Q: What does DFT-r2SCAN give for the Cu_Ru-H_i pair in elemental ruthenium [#194] (separated by 4.27 Å, 1 host atom adjacent to both, 6 Ru around H, 96-site supercell)?
A: The minimum H-Ru distance is 1.92 Å.